crystal  symmetry  system  functional  magnetic moment per atom [μ_B/atom]
Mn4HgSeTe4  I-4, #82  at the lattice parameters of Cd4HgSeTe4  WC  2.00
CoNi2Mn  R-3m, #166  -  r2SCAN+rVV10  1.72